Computed values

| crystal | symmetry | case | theory | magnetic moment [μB/atom] |
|---|---|---|---|---|
| FeNi6 | R-3 | (10-11) surface, 4.1 Å film | HSE | 1.18 |